Simulation summary

We ran r²SCAN+rVV10 on the (100) surface of polar orthorhombic (Pmn21) HfO2 (with water at a chemical potential of -1.0 eV from a free molecule's energy at 0 K, lowest termination found) (remark: not checked against measurements) and found that its surface energy is 2.21 J/m² and its water coverage is 0 H2O per nm².